DFT results

Task: estimate the hybrid DFT (HSE06) result for Co3RuZr2 (space group R-3m) (remark: doubtful: the cells may be in different spin or electronic states, so their differences needn't come from the stated change).
Answer: volume per atom 14 Å^3/atom

Q: What does DFT (PBEsol) give for A15 AlV3 (remark: without LO-TO splitting)?
A: The highest phonon wavenumber at q = 0 (without LO–TO splitting) is 363 1/cm.

Q: What does DFT (r2SCAN) give for Rb2MgI3Cl (space group Immm)?
A: The computed bandgap energy is 3.9 eV.

Q: What does DFT (PBEsol) give for In2CuGa3O6 (space group C2/m) (-1.5% biaxial strain in the (001) plane) (remark: without LO-TO splitting)?
A: The highest phonon wavenumber at q = 0 (without LO–TO splitting) is 635 1/cm.

Task: estimate the SCAN+rVV10 result for Mg4Te3S (space group Cm).
Answer: E_f -1.1 eV/atom

Task: estimate the EAM (force field) result for WPt5 (space group P-62m) (at 3 GPa).
Answer: lowest optical-branch frequency at the BZ center (negative for an imaginary mode) 56.94 1/cm

Q: What does HSEsol give for Ga2Zn4ZrSc (space group P-6m2)?
A: The computed bandgap energy is 0.0 eV.

Q: What does LDA (VWN) give for ZnSc2Zr3 (space group P4/mmm)?
A: The N(E) within ~0.2 eV of EF is 1.220 states/eV per atom.